Simulation summary

Within LDA, a CuInP2S6-type monolayer of CuBiP2Se6 at the transition state of uniform reversal with its dipole opposite to the polar form's (polar state with its dipole up, applied field given as D/ε0, vertical, positive upward, ions clamped) (remark: not checked against measurements) is found to have an energy relative to its polar form at 2 V/nm of 56.39 meV per 10-atom cell.
Within TASK, extra N atom at an interstitial site near the SiO2/Si3N4 interface (within amorphous SiO2, 1.2 Å off interface 1, attached to 1 N in charge state q = +3, to 3 Si in charge state q = -3) (remark: one site in one model; one charge is only metastable; its rebonding leaves an atom further out short of a bond; the defect moves or rebonds away from this site; not converged with the cell's size; its depth differs with its charge; the same calculation in HSE06 missed its lab check) is found to have a transition level above valence band of amorphous Si3N4 (+2/+1) of -0.21 eV.
Within r²SCAN ΔSCF on r²SCAN+rVV10 geometries, an N atom (in C8H26HfN4; bonded to H, 2 C and Hf) of reacted Hf(NMe2)4 (turned into C8H26HfN4 (with H2 from the slab, on O)) on surface-hydroxylated m-ZrO2(001) (7.5 OH_br/nm²) (adsorbate coverage of 0.93 per nm²) (remark: its lab check passed, but had no case like this; other products may be lower) is found to have a core-level N 1s binding energy (from the vacuum level of the adsorbate-free surface, calibrated to one measured line) of 405.28 eV.
An O atom (bonded to 4 In; 3.64 Å from the defect) at an O vacancy (charge +2; the missing O was bonded to 2 In and 2 Zn; nearest metals In at 2.0 Å, In at 2.2 Å, Zn at 2.6 Å, Zn at 2.9 Å and Zn at 3.1 Å) in amorphous 3:1:1 indium-gallium-zinc oxide was studied in r2SCAN (remark: not checked against measurements; a learned potential made the glass; includes a lasting rearrangement of the glass; without the cell's charged background, about 0.2 eV higher per unit of positive charge; with the core hole its sign may differ), where its initial-state O 1s binding-energy shift (relative to its element's mean in the defect-free film) equals 0.33 eV and its initial-state O 1s binding-energy shift (relative to the same atom without the defect) equals -0.09 eV.
Within r2SCAN, diffusion of the pair of substitutional C and a vacancy on Si sites along the coincidence interface of tetragonal MoSi2(110) with Ta-terminated WC-type TaN(0001) (4:9 coincidence cell, rotation angle 0.1°, TaN strained by 2.8% and 2.5%) (remark: this method missed its lab check; an idealized interface; may be too low, as the bulk's cell is small) is found to have a migration barrier in the easiest direction minus the bulk's, plus the segregation energy of -2.11 eV.
Within HSE06 (relaxed in HSE06) + transition-state theory with r²SCAN prefactors, interstitial H in loosely packed, low-density amorphous InGaZnO4 (5.24 g/cm³) (N = 168 atoms, sample 6) (remark: a learned potential made the glass; the activation energy is too high, to judge by measurements) is found to have a log10 of the defect's diffusivity in cm²/s (at 100 °C, Fermi level at the conduction band minimum, with trapping at charge -1) of -20.5.
Within r²SCAN+rVV10, the reaction HfCl* + F* + SiCl4(g) → HfCl2* + SiFCl3(g) at a top Hf atom (originally bonded to 6 F; already out on the surface, 6.3 Å from its lattice site) on m-HfO2(-111) fluorinated to 18.3 F per nm² (restructured surface, 1.31 nm² supercell) (remark: not checked against measurements; the surface has many rebuilt forms, and lower ones may exist; the surface is metastable, as it has a lower form) is found to have a reaction energy of the ligand's uptake of -0.30 eV.
A Ga atom (bonded to 5 O; 2.91 Å from the defect) at interstitial H (charge -1; as a hydroxyl; nearest metals Ga at 2.5 Å, In at 2.5 Å, In at 2.7 Å, In at 2.7 Å and In at 2.8 Å) in a-InGaO (In:Ga = 1:1) was studied in r2SCAN (remark: such values missed their lab check; a learned potential made the glass; it may ionize in a larger cell; metals trap two of the electrons, and in HSE06 such forms are almost never as stable as charge +1; includes a lasting rearrangement of the glass), where its quadrupole coupling C_Q of ⁷¹Ga equals -15.9 MHz and its field-gradient asymmetry η equals 0.58.
As on N's site next to interstitial N in wurtzite GaN (P63mc) (net spin 1 μB at charge +2 and 0 μB at charge +1) was studied in DD-r²SCAN (remark: it has rearranged away from the named sites; one charge is never the lowest (negative U); the pair isn't bound at some charges; such values missed their lab check), where its vertical emission energy if radiative (electron capture at charge +2) equals 1.67 eV, its vertical photoionization energy (electron release from charge +1) equals 2.94 eV, its vertical emission energy if radiative (hole capture at charge +1) equals 0.75 eV and its vertical photoionization energy (hole release from charge +2) equals 2.02 eV.
CF2 adsorbate on the clean (10-10) surface of ruthenium (1.09 intact molecules per nm²) was studied in vdW-DF2 (remark: at best metastable, as a reacted form is lower in r2SCAN+rVV10), where its shortest bond from adsorbate C to surface Ru equals 2.10 Å.
Within r²SCAN+rVV10, (Li, Si)-codoped AlN in the rocksalt structure (2.08% and 4.17% of cation sites, respectively) (fully relaxed, single Al45Si2LiN48 SQS) is found to have a volume per cation site of 16.36 Å³.
NH2 on the Si(100)-(2×1):Br surface, one Br on every dimer atom (coverage 0.85 per nm², reacted: its N on 2 Si, inserted into a surface bond, and in the surface 1 Si-Si bond opened) was studied in r²SCAN+rVV10 (remark: not checked against measurements; electrons probably enter the slab's conduction band, so it's sensitive to the cell and method; other products may be lower), where its reactive adsorption energy from the gas (negative if exothermic) equals -2.13 eV.
Within HSE06-D3(BJ)//r²SCAN+rVV10, the ligand transfer F* + GeCl4 → Cl* + GeFCl3, which hands Cl to a top Mg atom (originally bonded to 5 F) on MgF2(110) (1.58 nm² cell) (remark: r2SCAN+rVV10 missed its lab check on barriers; the ligand ends on another atom; the products lie above the transition state; the saddle covers only part of the step) is found to have an overall barrier (largest rise from any state to a later one, desorption included) of 1.24 eV.
Within PBEsol with a finer k-mesh on r²SCAN+rVV10 geometries, a shorted FeCAP made of (001)-oriented Pca21 HfO2 and (111)-oriented, titanium-terminated TiN electrodes (8 cation planes thick, rock-salt TiN strained to fit the film, abrupt single-domain model, polarization counted from cubic fluorite, with 1 O removed for each outermost cation at its top interface, polarized away from the top interface) (remark: the same calculation in HSE06 missed its lab check) is found to have an electron barrier (interface that the polarization points away from) of 1.13 eV, an electron barrier (interface that the polarization points toward) of 1.12 eV, a hole barrier (interface that the polarization points away from) of 3.26 eV and a hole barrier (interface that the polarization points toward) of 3.26 eV.
The band of the antisymmetric C-H stretch of CH3 bonded to Si (6 modes per cell) at the reacting site before the step O-SiMe3* + Sn(NMe2)4 → O-Sn(NMe2)3* + SiMe3(NMe2) (earlier: SiMe3(NMe2) binds at O-H and loses NMe2 as HNMe2) on α-cristobalite SiO2(101) slab bearing 4.9 single silanols (≡Si-OH) per square nanometer of surface (cell area 1.6 nm²) was studied in PBEsol (remark: such values missed their lab check in r2SCAN+rVV10), where its harmonic wavenumber (intensity-weighted mean) equals 3036 cm-1.
Within r2SCAN, Pt(Ge) in diamond-cubic Ge (ground-state configuration in each charge state) (remark: the spin is unsure) is found to have a relaxation volume (charge 0) of -1.2 Å³, a slope of the formation energy with tensile biaxial strain in the (001) plane (charge 0, minimum over orientations) of -57 meV/%, a slope of the formation energy with tensile biaxial strain in the (001) plane (charge 0, maximum over orientations) of 135 meV/%, a slope of the formation energy with tensile strain under uniaxial stress along [110] (charge 0, minimum over orientations) of -28 meV/% and a slope of the formation energy with tensile strain under uniaxial stress along [110] (charge 0, maximum over orientations) of 66 meV/%.
Within r²SCAN+rVV10//rev-vdW-DF2, the reaction Ni(EtCp)2* → Ni(EtCp)* + (EtCp)* on Ni/Si-terminated NiSi(111) precovered with 3.9 I per nm² (surface cell area 1.54 nm²) (remark: the same calculation in rev-vdW-DF2 missed its lab check on clean surfaces' barriers; the barrier may be too high, as the path starts above the reactants' lowest state; any barrier to entering the layer is left out) is found to have an energy of the transition state relative to the gas-phase reactant of -0.36 eV.
Within LAK on r²SCAN geometries, an O atom (bonded to 3 In and 1 Ga; 2.49 Å from the defect) at an O vacancy (charge +2; the missing O was bonded to 4 In; nearest metals In at 1.8 Å, In at 2.3 Å, In at 2.5 Å, In at 2.8 Å and Ga at 3.5 Å) in a-InGaO (In:Ga = 2:1) (remark: such values missed their lab check; a learned potential made the glass; includes a lasting rearrangement of the glass) is found to have a quadrupole coupling C_Q of ¹⁷O of 3.07 MHz.
The V(N)–Hf(Si) center in beta-Si3N4 (charge 0, spin 1/2, on the N site with 3 Si at a mean 1.73 Å, about Cs symmetry, nucleus: N with 2 Si at 1.71 Å and 1 Hf at 2.07 Å, 2.07 Å from the atom with the most spin) was studied in HSE06 (remark: the sign means little, as η is near 1), where its quadrupole coupling eQVzz/h of ¹⁴N equals -1.57 MHz and its field-gradient asymmetry η equals 0.96.
The V(O)–Mg(Hf) center in m-HfO2 (3-fold Hf-coordinated O site, mean distance 2.08 Å, total magnetic moment 0 μB for q = 0 and 1 μB for q = -1, metastable configuration for q = 0) was studied in HISS (remark: such values missed their lab check), where its relaxation energy (charge 0, from the geometry of charge -1) equals 1.30 eV, its Huang Rhys factor (charge 0, from the geometry of charge -1) equals 40, its effective phonon energy (charge 0, along the 0/-1 configuration coordinate) equals 28 meV, its relaxation energy (charge -1, from the geometry of charge 0) equals 1.25 eV, its Huang Rhys factor (charge -1, from the geometry of charge 0) equals 38 and its effective phonon energy (charge -1, along the 0/-1 configuration coordinate) equals 28 meV.
A Ga atom (bonded to 4 O; 3.08 Å from the defect) at an O vacancy holding two H (charge 0; as two H on metals; the missing O was bonded to 2 Ga and 1 Zn; nearest metals Ga at 1.7 Å, Ga at 2.9 Å, Ga at 3.1 Å, Zn at 3.6 Å and Ga at 3.7 Å) in a-GaZnO (Ga:Zn = 1:1) was studied in r2SCAN (remark: not checked against measurements; a learned potential made the glass; includes a lasting rearrangement of the glass; with the core hole its sign may differ), where its initial-state Ga 1s binding-energy shift (relative to its element's mean in the defect-free film) equals 0.44 eV and its initial-state Ga 1s binding-energy shift (relative to the same atom without the defect) equals 0.32 eV.
A Zn atom (bonded to 4 O; 2.06 Å from the defect) at an O vacancy holding two H (charge +2; as one H on metal and a hydroxyl; the missing O was bonded to 1 Ga and 3 Zn; nearest metals Ga at 1.6 Å, Zn at 2.1 Å, Zn at 2.1 Å, Zn at 2.6 Å and In at 3.4 Å) in amorphous 1:3:6 indium-gallium-zinc oxide was studied in LAK on r²SCAN geometries (remark: such values missed their lab check; a learned potential made the glass), where its quadrupole coupling C_Q of ⁶⁷Zn equals -20.1 MHz.
An In atom (bonded to 4 O; 4.00 Å from the defect) at interstitial H (charge -1; as H on metal; nearest metals Zn at 1.6 Å, Zn at 1.7 Å, Ga at 3.0 Å, Ga at 3.1 Å and Zn at 3.6 Å) in amorphous In-Ga-Zn oxide (In:Ga:Zn = 1:1:4) was studied in LAK on r²SCAN geometries (remark: such values missed their lab check, which had only other elements; a learned potential made the glass; usually not the lowest form at this charge), where its quadrupole coupling C_Q of ¹¹⁵In equals 244 MHz.
A C atom (bonded to H and 2 C, and to Ir of the surface; one of 4 alike) of intact adsorbed CoCp2 on bare Ir(111) (coverage 0.98 per nm²) was studied in RPBE ΔSCF on r²SCAN+rVV10 geometries (remark: not checked against measurements; partly dissociated, with a bond stretched by over 18%; may be in another magnetic state), where its core-level C 1s binding-energy shift (relative to C bonded to 4 H in gaseous CH4, after adding the adsorbate-free surface's work function) equals -1.77 eV.
(Zr_Mg)_1(Li_Mg)_2 in rock-salt MgO, 16-f.u. cell (lowest-energy configuration found, zero stress, space group Cm, pseudocubic axes with a ≤ b ≤ c) was studied in r²SCAN+rVV10 (remark: not checked against measurements), where its lattice constant a equals 4.208 Å, its lattice constant b equals 4.219 Å, its lattice constant c equals 4.224 Å and its volume per formula unit equals 18.75 Å³.
A Si atom (bonded to H and 3 C) of intact adsorbed SiHMe3 on clean Si0.5Ge0.5(100)-p(2×2) with buckled dimers (adsorbate coverage of 0.82 per nm²) was studied in r²SCAN ΔSCF on r²SCAN+rVV10 geometries (remark: not checked against measurements; one random arrangement of the alloy; less sure, as electrons probably drifted into a level that the hole pulls down), where its core-level Si 2p3/2 binding-energy shift (relative to Si bonded to H and 3 C in gaseous SiHMe3) equals -0.14 eV and its final-state (screening) part of the Si 2p3/2 shift (relative to Si bonded to H and 3 C in gaseous SiHMe3) equals -2.18 eV.
a V_O–Cl complex near the m-HfO2(001)/a-SiO2 interface (0.7 Å from interface 1 in m-HfO2) was studied in HSE06 (remark: one site in one model; shallow levels aren't counted; the defect moves or rebonds away from this site), where its stable charge with the Fermi level at the VBM of monoclinic HfO2 equals 1 e and its stable charge with the Fermi level at the CBM of monoclinic HfO2 equals -1 e.
Ta(i) migration in sapphire (Al2O3) (path: the lowest for long-range travel along one line, charge +2) was studied in PBEsol (remark: not checked against measurements), where its migration barrier equals 2.82 eV.
Within PBEsol, Cu(2 ML)/Pt(111) (pseudomorphic) (remark: the added element's arrangement is assumed) is found to have a d-band centre of top-layer Cu relative to the Fermi level of -2.22 eV.
Within PW6B95-D3(BJ)//ωB97X-D3(BJ), the product complex of the gas-phase ligand exchange ReF6 + Al(C2H5)3 → Re(C2H5)F5 + Al(C2H5)2F (doublet) (remark: not checked against measurements; strong spin-orbit coupling is left out) is found to have an enthalpy at 298 K relative to the separated reactants of -238.9 kJ/mol.
one Sc atom filling a monovacancy 1.2 Å beneath the Rh(110) surface was studied in RPBE on rescaled rev-vdW-DF2 geometries (remark: the same calculation in rev-vdW-DF2 missed its lab check on pure metals; reference state: run without spin, though it may be magnetic), where its segregation energy (from the like site 5.2 Å deep, negative if this site is favored) equals -0.31 eV.
the Ru/o-HfO2/Ru stack in short circuit ((111)-oriented Pca2_1 film, (0001)-oriented metal) (6 cation planes thick, hcp Ru strained to fit the film, abrupt single-domain model, polarization counted from cubic fluorite, with 1/2 O removed and 1/2 N added for each outermost cation at its top interface, polarized toward the top interface, at the interface that the polarization points toward) was studied in r²SCAN+rVV10 (remark: not checked against measurements), where its areal density of contacts from the film's Hf to the electrode's Ru equals 37.9 per nm², its shortest length of contacts from the film's Hf to the electrode's Ru equals 2.69 Å and its mean length of contacts from the film's Hf to the electrode's Ru equals 3.29 Å.